Computed values

formula  space group  method  result
Sr2YAlTe5  Cmc21  r²SCAN+rVV10  linear pressure coefficient of E_g -104 meV/GPa; calculated dE_g/d ln V 3.63 eV; calculated rate of change of the minimum vertical gap with the natural logarithm of volume 3.22 eV; B 34.8 GPa
Tb-Rh-Sn compound TbRhSn  P6̄2m, #189  r2SCAN  terbium 5d density of states at the Fermi energy per eV per terbium atom 0.66; rhodium 4d density of states at the Fermi energy per eV per rhodium atom 0.54; tin 5s density of states at the Fermi energy per eV per tin atom 0.016; tin 5p density of states at the Fermi energy per eV per tin atom 0.66
AgAuCr2Se4  P-6m2  HSE06  calculated band-gap energy 1.24 eV
KYCu₂O₄ (potassium yttrium copper oxide)  P4/mmm, #123  r²SCAN shifted to the HSE06 gap  RI (long-wavelength limit) 2.34; high-frequency dielectric constant ε_∞ 5.49; refractive index n (λ = 589 nm) 2.58; long-wavelength refractive-index anisotropy 0.685; birefringence at 589 nm 0.961; energy at which direct absorption first reaches 1 per micrometre 3.29 eV
Sr-La-Cd compound Sr₃LaCd₄  P4/mmm, #123  r2SCAN  number of 5d electrons per lanthanum atom in filled states 2.8; barycentre of the filled part of the La 5d band referenced to the Fermi energy -1.36 eV; number of 4f electrons per lanthanum atom in filled states 0.1; barycentre of the filled part of the La 4f band referenced to the Fermi energy -0.78 eV; number of 4d electrons per cadmium atom in filled states 10; barycentre of the filled part of the Cd 4d band referenced to the Fermi energy -8.93 eV
Ba-In-Sn compound BaInSn₆  Amm2, #38  r2SCAN  lightness (L*) 87; redness (a*) 0.00; colour coordinate b* 2; C* (CIELAB color) 2
AgHBr  Fmmm, #69  r²SCAN+rVV10  CBM effective mass 0.96 m₀
In₂GaCrO₆ (indium gallium chromium oxide)  R3, #146  r²SCAN with spin–orbit coupling  local orbital moment on Cr for spin quantisation along the c axis -0.027 μ_B; orbital moment of Cr for a-axis magnetisation -0.026 μ_B
SrBiCoRuO₆  Pc, #7  r²SCAN+U shifted to the HSE06 gap  calculated energy difference ΔE (absorption onset minus band gap) 0.28 eV; energy at which direct absorption first reaches 10 per micrometre 2.36 eV; optical absorption coefficient for vertical transitions at a wavelength of 589 nm 0.00 per μm; theoretical maximum power conversion efficiency of a 0.5 μm thick solar cell from direct absorption 15.1 %
SrSn3Sb4  Pnma  r²SCAN+rVV10  N(E_F) including spin-orbit coupling 0.02 per eV per atom
FeWTe₂ (iron tungsten telluride)  P3m1, #156  r²SCAN+rVV10  N(E_F) 0.011 per eV per atom
Cs₂EuAt₄  I4/mmm, #139  r²SCAN+rVV10  formation energy -1.56 eV/atom
PbCdO3  Pnma  r2SCAN  linear pressure coefficient of E_g 24.9 meV/GPa; calculated dE_g/d ln V -3.60 eV; calculated rate of change of the minimum vertical gap with the natural logarithm of volume -3.72 eV; B 144 GPa
Fe-Pt-Cu compound FePt₂Cu  I4/mmm, #139  r2SCAN  R at λ = 450 nm 64 %; R at λ = 550 nm 65 %; R at λ = 633 nm 63 %; R at λ = 650 nm 63 %
K₃ScGe₂O₇  P6₃/mmc, #194  r2SCAN  principal EFG component V_zz at the Sc site -0.49 ×10²¹ V/m²; EFG asymmetry parameter η at the Sc site 0.00; absolute value of eQV_zz/h at the scandium nucleus 2.63 MHz; highest Sc NQR frequency 0.563 MHz; principal EFG component V_zz at the Ge site 7.45 ×10²¹ V/m²; EFG asymmetry parameter η at the Ge site 0.00
Fe₅O₇ (iron oxide)  Cm, #8  r²SCAN+U  linear pressure coefficient of E_g -23.3 meV/GPa; calculated dE_g/d ln V 4.46 eV; calculated rate of change of the minimum vertical gap with the natural logarithm of volume 2.51 eV; volume scaling exponent of the magnetic moment 0.12; B 191 GPa
C₁₀H₈CoN₁₄  C2/c, #15  r²SCAN+rVV10  number of 1s electrons per hydrogen atom in filled states 0.5; centre of gravity of the occupied H 1s states with respect to the top of the valence band -7.27 eV
Y₈AsP₃S₄  R3̄m, #166  r2SCAN  number of 4d electrons per yttrium atom in filled states 2.0; number of 4s electrons per arsenic atom in filled states 1.5; barycentre of the filled part of the As 4s band referenced to the Fermi energy -11.47 eV; number of 4p electrons per arsenic atom in filled states 3.9; barycentre of the filled part of the As 4p band referenced to the Fermi energy -3.25 eV; number of 3p electrons per phosphorus atom in filled states 4.0
Ca-Au-Ga compound Ca₆AuGa₅  Cmmm, #65  r2SCAN  calculated electronic band gap E_g with SOC included 0.00 eV
Mn3PdAl4  Pmmm  r2SCAN  incompressibility 108 GPa
Ba₂PdCu₃Ge₄ (barium palladium copper germanide)  P4̄m2, #115  r2SCAN  (ρλ)_max (worst transport axis) 49.3 ×10⁻¹⁶ Ω m²
RbCrP2SeS6  C2  r²SCAN+rVV10 shifted to the HSE06 gap  energy at which direct absorption first reaches 1 per micrometre 3.15 eV; calculated energy difference ΔE (absorption onset minus band gap) 0.08 eV; energy at which direct absorption first reaches 10 per micrometre 3.51 eV; optical absorption coefficient for vertical transitions at a wavelength of 589 nm 0.00 per μm; theoretical maximum power conversion efficiency of a 0.5 μm thick solar cell from direct absorption 3.1 %
Y-Ag-Au-Ga compound Y₂AgAu₄Ga₃  P4̄m2, #115  r2SCAN  real part of the dielectric constant at a wavelength of 633 nm -10; imaginary part of the dielectric function at 633 nm 9.5
Y-In-Al compound Y₃InAl  Cmcm, #63  r2SCAN  number of 3p electrons per aluminum atom in filled states 2.2; barycentre of the filled part of the Al 3p band referenced to the Fermi energy -1.96 eV
Y-Pd-Zn compound Y₆Pd₅Zn  Cmmm, #65  r2SCAN  width of the hyperbolic region 0.00 eV; average interband ε₂ between 800 and 2500 nm 19
HfTiMn2  Fm-3m  r2SCAN  bare intraband plasma frequency ħω_p 5.75 eV; ħω of the lowest plasmon 17.08 eV; percentage of solar radiation absorbed by an opaque slab 42 %; luminous transmittance of a 10 nm thick film 41 %; average interband ε₂ between 800 and 2500 nm 19
C₁₆H₁₃NO₄  P1̄, #2  r²SCAN+rVV10  principal EFG component V_zz at the N site -2.56 ×10²¹ V/m²; EFG asymmetry parameter η at the N site 0.17; absolute value of eQV_zz/h at the nitrogen nucleus 1.26 MHz; highest N NQR frequency 1.00 MHz
D022 VNi₃  -  r2SCAN  smallest nickel–nickel separation d_min 2.47 Å; d_NN(V–Ni) 2.47 Å
Ba2Pt8As  Amm2  r2SCAN  average interband ε₂ between 800 and 2500 nm 41
KYP2Se6  P212121  r²SCAN+rVV10  average Bader volume per K atom 23.5 Å^3; average Bader volume per Y atom 15.5 Å^3; average Bader volume per P atom 14.9 Å^3; average Bader volume per Se atom 33.2 Å^3
HgCdS₂ (mercury cadmium sulfide)  P3m1, #156  r²SCAN+rVV10  formation energy -0.49 eV/atom
Rb5PSe4Cl2  Amm2  HSE06  calculated band-gap energy 2.86 eV